r2SCAN meta-GGA run on rhombohedral Ba2ZrTiS6 [R-3m, no. 166] finished: hole mass (in the ab plane) = 0.62 m_e, hole mass (along c) = 1.5 m_e